r2SCAN ΔSCF predicts that Cr on Zr's site in monoclinic ZrO2 in P21/c (charge +2, atom: O with 1 Cr at 1.74 Å and 3 Zr at 2.39 to 2.86 Å, 1.7 Å from the defect) (remark: such values missed their lab check; metastable, as the same atoms form a lower defect; the ground state's spin is unsure) has an initial-state contribution to the O 1s core-level shift relative to the same site in the perfect crystal of 1.78 eV. r2SCAN molecular dynamics gives the recoil ejection of N from the surface of surface obtained by adding 5.6 N atoms per nm² to bare Cu(110) (outermost surface N, 4-fold coordinated to Cu, one run after a 5.747 eV kick straight out along the normal, lateral cell area 0.72 nm², 0 K) a normal kinetic energy of the N atom at 104.04 fs of 0.17 eV. transition-state theory with Eckart tunneling on PW6B95-D3(BJ)//ωB97X-D3(BJ) predicts that the exchange reaction RuCl4(g) + AlI3(g) → RuCl3I(g) + AlClI2(g) (remark: not checked against measurements; in ωB97M-V at 300 °C it's limited by collisions, so only an upper bound; a ground state's spin is unsure; overstated, as the saddle lies below the reactants) has a log10 k_HPL at 100 °C (k in cm³/molecule/s) of -9.7, a log10 k_HPL at 200 °C (k in cm³/molecule/s) of -9.7, a log10 k_HPL at 300 °C (k in cm³/molecule/s) of -9.7 and a log10 k_HPL at 400 °C (k in cm³/molecule/s) of -9.6. r2SCAN with half a core hole gives an O atom (neighbours Ga at 1.82 Å (which has 4 O), Zn at 1.95 Å (5 O), Zn at 2.06 Å (4 O), In at 2.14 Å (6 O)) in amorphous In-Ga-Zn oxide (In:Ga:Zn = 2:1:3) (defect-free, quenched sample 5, 1 eV broadening, energy scale calibrated to ZnO's measured peak) (remark: not checked against measurements; a learned potential made the glass) an O K-edge absorption intensity at the top of peak 1 of 2 (as a cross section) of 1.19 Mb and a σ_peak (O K-edge, 2nd of 2 peaks) of 0.69 Mb. ωB97M-V/SMD//B3LYP-D4 gives the first transition state in the aqueous cleavage of the Si-N bond of Si(OH)3-NH2 (a cluster model of silicon nitride) by HF2⁻ (no further explicit waters, etchant at 1 mol/L, associative path; at this point: Si-F forms) a WBI of the Si–N bond to the leaving group of 0.81, an IAO partial charge of the central Si of 1.87 e, an IAO-derived partial atomic charge on the N being displaced of -1.06 e and a WBI(Si–F, forming) of 0.19. DFT-r2SCAN predicts that an In atom (bonded to 5 O; 3.46 Å from the defect) at interstitial H (charge -1; as H on metal; nearest metals Zn at 1.6 Å, In at 2.0 Å, Zn at 2.4 Å, Zn at 2.6 Å and Zn at 3.2 Å) in a-InGaZnO (In:Ga:Zn = 5:1:6) (remark: not checked against measurements; a learned potential made the glass; usually not the lowest form at this charge; includes a lasting rearrangement of the glass; without the cell's charged background, about 0.2 eV higher per unit of positive charge; with the core hole its sign may differ) has an In 1s XPS binding energy shift (initial-state approximation) referenced to the mean of all In sites in the defect-free film of 0.51 eV and an initial-state ΔBE(In 1s) vs. the same atom without the defect of 0.08 eV. rev-vdW-DF2 gives the band of the Si-H stretch of SiH bonded to three Si (the lower in wavenumber of 2 such; one mode per cell) at the reacting site after the step Si-H* + Hf(NEt2)4 → Si-Hf(NEt2)3* + HNEt2 on Si(100)-(2×1), with one H on each dimer atom (1.2 nm² cell) (remark: the product may have lower forms) an average length of the stretching bonds of 1.509 angstrom. r2SCAN+rVV10 gives a loss peak (mostly the symmetric C-H stretch of CH3 bonded to O) in the infrared difference spectrum (after less before, reacting groups only, field normal to the surface, 20 cm-1 line width) of the step O-Hf(OMe)3* + H2S → O-Hf(OMe)2(SH)* + MeOH (earlier: Hf(OMe)4 monomer binds at O-H and loses OMe as MeOH) on α-cristobalite SiO2(101) slab bearing 4.9 single silanols (≡Si-OH) per square nanometer of surface (simulation cell of 1.6 nm²) (remark: not checked against measurements; the product may have lower forms) an IR intensity loss per cell (equivalent single line of the same peak height) of 53 km/mol. ωB97M-V/SMD//B3LYP-D4 gives the second intermediate in the aqueous cleavage of the Si-O bond of Si(OSiH3)2(OH)-OSiH3 (a cluster model of SiO2) by HF with HCl (3 further explicit waters, etchant at 1 mol/L, its parts already together, associative path; at this point: adduct) a WBI of the Si–O bond to the leaving group of 0.67 and an IAO-derived partial atomic charge on the O being displaced of -1.01 e. DFT-HSE06 predicts that the Ta(Hf)–H(i) center in ordered Hf0.5Zr0.5O2 in Pc (spin-polarized, total moment 0 μB at charge state +2 and 1 μB at charge state +1) (remark: one charge is never the lowest (negative U); the pair isn't bound at some charges; the host also self-traps holes; such values missed their lab check) has a luminescence band width at 0 K for capture of a hole by the defect with charge +1 of 0.55 eV. DFT-HSE06 predicts that the Al(Y)–Zr(Y) center in cubic yttrium(III) oxide (most favourable atomic arrangement for each defect charge) (remark: not checked against measurements) has a ΔEf (q = +1, EF = E_VBM) at a hydrostatic volume change ΔV/V0 = -1.5% of -222 meV, a ΔEf (q = +1, EF = E_VBM) at a hydrostatic volume change ΔV/V0 = +1.5% of 205 meV, an E_f(ε) − E_f(0) for charge state q = +1 with EF at the VBM, biaxial strain ε = -2% in the (001) plane, most favorable orientation of -314 meV, an E_f(ε) − E_f(0) for charge state q = +1 with EF at the VBM, biaxial strain ε = +2% in the (001) plane, most favorable orientation of 282 meV, a strain-induced shift in formation energy for the lowest-energy defect orientation, uniaxial stress along [110], -1% strain, q = +1, EF = E_VBM of -119 meV and a strain-induced shift in formation energy for the lowest-energy defect orientation, uniaxial stress along [110], +1% strain, q = +1, EF = E_VBM of -17 meV. DFT-PBEsol gives antipolar orthorhombic (Pbca) ZrO2 doped with 3.12 cat.% Be, charge-compensated by oxygen vacancies on 1.56% of the O sites (εxx = εyy = +2% referred to the polar phase's (111) plane, this phase's own lowest-energy orientation, one SQS realization, Zr31BeO63) (remark: not checked against measurements) a minimum pseudocubic lattice parameter of 5.079 angstrom, an intermediate pseudocubic lattice constant of 5.116 angstrom and a longest pseudocubic lattice constant of 5.303 angstrom. DFT-HSE06 gives the point defect Au(In) in bixbyite indium sesquioxide in Ia-3 (6-fold O-coordinated In site, mean distance 2.18 Å, total magnetic moment 1 μB for q = +1 and 0 μB for q = 0, metastable configuration for q = 0) (remark: one charge is never the lowest (negative U); such energies were too low in their lab check) a vertical optical transition energy for electron ionization at q = 0 of 2.09 eV. transition-state theory on RPBE//r2SCAN+rVV10 gives the reaction H2O → OH* + H* (dissociative adsorption) on pristine InAs(110) surface (surface supercell of 1.57 nm²) (remark: r2SCAN+rVV10 missed its lab check on barriers) a log10 of the number of barrier crossings per second per free site from the gas at 1 Torr, 100 °C of -10.7, a log10 of the number of barrier crossings per second per free site from the gas at 1 Torr, 200 °C of -7.9, a log10 of the number of barrier crossings per second per free site from the gas at 1 Torr, 300 °C of -6.1, a log10 of the number of barrier crossings per second per free site from the gas at 1 Torr, 400 °C of -4.8, a common logarithm of the rate constant in s⁻¹ for the adsorbed reactant to cross the barrier at 100 °C of -4.8 and a common logarithm of the rate constant in s⁻¹ for the adsorbed reactant to cross the barrier at 200 °C of -1.1. RPBE on rescaled r2SCAN geometries predicts that a free-standing 1.41 nm thick (100) film of Mo3Si in Pm-3n (11 atomic layers, both faces Mo/Si-terminated) (remark: this method missed its lab check on elements' work functions) has a Φ of 4.45 eV. transition-state theory on ωB97M-V//r2SCAN+rVV10 with a CCSD(T) cluster correction gives the etch step (*N)2(*NH)Si(NH2) + HCl(g) → (*N)2(*NH)SiCl + NH3(g) (HCl replacing NH2) on β-Si3N4(0001) with 6.0 × 10^14 cm⁻² NH2 and 6.0 × 10^14 cm⁻² NH (cell area 1.50 nm²) (remark: r2SCAN+rVV10 missed its lab check on barriers; a higher saddle may lie on the way; the saddle covers only a later part of the step) a common logarithm of the reaction frequency per free site in s⁻¹ at 250 °C, gas supplied at 1 Torr of -7.8, a common logarithm of the reaction frequency per free site in s⁻¹ at 600 °C, gas supplied at 1 Torr of -3.6, a lg(k/s⁻¹) at 25 °C, reactant already adsorbed of -18.3, a lg(k/s⁻¹) at 250 °C, reactant already adsorbed of -4.8 and a lg(k/s⁻¹) at 600 °C, reactant already adsorbed of 2.4. r2SCAN+rVV10 predicts that an N atom (bonded to 3 H, and to Al of the surface; donating 3 H bonds to F) of intact adsorbed NH3 on AlN(0001) with 3/4 ML of F (1 ML = one per top-layer Al atom) (adsorbed at a surface density of 1.00 × 10¹⁴ per cm²) (remark: the slab has an unscreened polarization field; a bond of the surface opens) has a smallest bond length d(N–H) of 1.02 angstrom, a longest N-H bond distance of 1.03 angstrom, an adsorbate–surface N–Al bond length of 1.95 angstrom, a min. donated HB length (H···F) of 1.94 angstrom and a height h above the top non-H atom of the adsorbate-free slab of 0.2 angstrom. DFT-HSE06 gives an As dangling bond (backed by three Ga) with added OH near the interface of HfO2 on GaAs(110) (1.1 Å into the GaAs from interface 2, the lower (110) face of GaAs against HfO2) (remark: one site in one model; the passivant doesn't stay bonded at the defect; the defect moves or rebonds away from this site; its depth differs with its charge; this method missed its lab check) an A_iso(75As) of the atom with the highest spin population, q = -1 of 174.2 MHz. DFT-r2SCAN predicts that Zn-Hf co-doped h-BN-like Al0.75Sc0.25N (8.33% Zn, 8.33% Hf of cation sites), constrained to be planar (fully relaxed, single Al28Sc12Hf4Zn4N48 SQS) (remark: not checked against measurements) has a unit-cell parameter a of 3.449 angstrom and a lattice parameter c of 4.349 angstrom. RPBE on r2SCAN geometries gives Rh migration by the vacancy mechanism in TiC in Fm-3m (on Ti's site, paired with a vacancy of Ti) (remark: the same calculation in r2SCAN missed its lab check; an upper bound; a lower path may be missing) an Ea for diffusion at constant cv of 4.35 eV. DFT (LDA) predicts that perovskite PbTiO3 ((110) film at -2% biaxial strain, space group Pm, pseudocubic axes a ≤ b) (remark: not checked against measurements; one mode may be slightly unstable) has a site-averaged Ti polar displacement δa of 0.138 angstrom, an average polar displacement of Ti along b of 0.178 angstrom and a mean polar off-centring of titanium along the c axis of 0.000 angstrom. DFT-HSE06 gives the As(N)–Be(Ga) center in wurtzite gallium(III) nitride in P63mc (most favourable atomic arrangement for each defect charge) (remark: not checked against measurements) a (0/-1) charge transition level above the VBM at -1.5% hydrostatic volume change of 1.449 eV, a (0/-1) charge transition level above the VBM at +1.5% hydrostatic volume change of 1.405 eV, a defect level E(0/-1) − Ev, (001) biaxial strain of -2% of 1.471 eV, a defect level E(0/-1) − Ev, (001) biaxial strain of +2% of 1.276 eV, a Fermi level above EV at which the stable charge state changes between 0 and -1, for the lowest-energy defect orientation at -1% strain under uniaxial stress along [100] of 1.381 eV and a Fermi level above EV at which the stable charge state changes between 0 and -1, for the lowest-energy defect orientation at +1% strain under uniaxial stress along [100] of 1.383 eV. TASK on r2SCAN geometries predicts that Fd-3m Ge with [O_Ge] = 1.4×10²¹ cm⁻³ (3.12% of lattice sites) (periodic array of neutral dopants, at the undoped r2SCAN lattice, site symmetry mm2, no spin-orbit coupling, conduction band edge taken at L) (remark: not checked against measurements; the host is distorted throughout the cell; another form is close in energy, and other methods may prefer it; its carriers are neither clearly free nor bound; the valence band edge is ill-defined) has an energy shift upon doping of the lowest component of the split valence band maximum of -0.525 eV, a SW of the lowest VBM sublevel of 12 %, a ΔE on doping of the 2nd-lowest split VBM level of -0.404 eV, a spectral weight w of the second-lowest-lying state split from the VB edge of 25 %, an energy shift with doping of the third-lowest level split from the valence band edge of 0.029 eV and a spectral weight of the third-lowest split valence-band-edge level of 24 %. DFT-r2SCAN gives an O atom (bonded to 2 In and 2 Zn; 3.34 Å from the defect) at interstitial H (charge -1; as H on metal; nearest metals In at 2.0 Å, In at 2.1 Å, In at 2.8 Å, In at 3.0 Å and Zn at 3.0 Å) in a-InZnO (In:Zn = 2:1) (remark: not checked against measurements; a learned potential made the glass; usually not the lowest form at this charge; includes a lasting rearrangement of the glass; without the cell's charged background, about 0.2 eV higher per unit of positive charge; with the core hole its sign may differ) an O 1s XPS binding energy shift (initial-state approximation) referenced to the mean of all O sites in the defect-free film of 0.35 eV and an initial-state ΔBE(O 1s) vs. the same atom without the defect of 0.05 eV. HISS gives the point defect As(Ga) in zinc blende gallium(III) phosphide in F-43m (spin-polarized, total moment 0 μB at charge state +2 and 1 μB at charge state +1) (remark: the same atoms are lower as another defect; this method missed its lab check) a charge-state transition level (+1/+2) referenced to the VBM of 1.05 eV and a charge-state transition level (+1/+2) under the CBM of 1.49 eV. DFT-r2SCAN gives a Si vacancy with added 4 H near the interface of SiO2 on Si(001) (model 2) (2.7 Å into the Si from interface 1) (remark: one site in one model; this method missed its lab check) a d(Si-H), q = 0 of 1.491 angstrom, a silicon–hydrogen harmonic stretching wavenumber, charge state 0 of 2181 1/cm, an anharmonic ν̃(Si–H) stretch, charge state 0 of 2113 1/cm, a harmonic Si-D stretching-mode wavenumber in the 0 charge state of 1569 1/cm and a ν_anh(Si-D), charge 0 of 1534 1/cm. DFT-r2SCAN predicts that Sc migration by the vacancy mechanism in MoN in Pnma (on Mo's site, paired with a vacancy of Mo, axes b < c < a) (remark: a structure wasn't relaxed in its final electronic state) has a Bader atomic charge of scandium in the transition-state configuration of 1.76 e, a magnetic moment of Sc at the transition state of 0.02 μ_B, a saddle-point relaxation volume of 1.0 Å3, a d_min(Sc-N) at the TS of 2.15 angstrom and a d_min(Sc-Mo) at the TS of 2.78 angstrom. r2SCAN on HSE06 geometries predicts that the point defect Os(Al) in alpha-aluminium oxide (charge +1, spin 1, about C1 symmetry, nucleus: O with 3 Al at 1.87 to 2.04 Å and 1 Os at 1.94 Å, 1.94 Å from the atom with the most spin) (remark: not fully relaxed; in a test radical the isotropic part was over 25% off the all-electron value) has a ¹⁷O isotropic hyperfine coupling constant of -9.53 MHz and an axial component of the ¹⁷O hyperfine tensor, (A∥ − A_iso)/2 of 5.42 MHz. LAK on r2SCAN geometries predicts that an O atom (bonded to 1 In and 3 Ga; to 1 In and 2 Ga without the defect; 3.66 Å from the defect) at an O vacancy holding one H (charge +1; as H on metal; the missing O was bonded to 4 Ga; nearest metals Ga at 1.9 Å, Ga at 2.2 Å, Ga at 2.3 Å, Ga at 2.5 Å and Ga at 3.3 Å) in amorphous In-Ga oxide (In:Ga = 1:5) (remark: such values missed their lab check; a learned potential made the glass; the sign means little, as η is near 1) has a ¹⁷O quadrupole coupling constant (C_Q) of -1.50 MHz. ωB97M-V/SMD//B3LYP-D4 with no outer waters predicts that [Y(H2O)8]^3+ + C2H6O7P2^2- = [Y(C2H6O7P2)(H2O)7]^+ + H2O (aqueous) (ligand, in any protonation state: 1-hydroxyethane-1,1-diphosphonate) (remark: this method missed its lab check; the method's mean absolute error on like measurements is 9.3 log units) has a log10 K_assoc at T = 25 °C of 14.9 and a ΔG° of reaction at 25 °C of -85.2 kJ/mol. transition-state theory with Eckart tunneling on ωB97M-V//ωB97X-D3(BJ) predicts that the homogeneous gas-phase protolytic reaction between MoHCl4 and H2 producing MoH2Cl3 and HCl (remark: this method missed its lab check on rates; a lower saddle may exist) has a log10 k_HPL at 100 °C (k in cm³/molecule/s) of -25.6, a log10 k_HPL at 200 °C (k in cm³/molecule/s) of -22.8, a log10 k_HPL at 300 °C (k in cm³/molecule/s) of -20.9 and a log10 k_HPL at 400 °C (k in cm³/molecule/s) of -19.5. r2SCAN+rVV10 gives the F adatom on freestanding monolayer 2H-MoS2 under 2% biaxial tensile strain a stable charge state at midgap Fermi level of 0.00 e.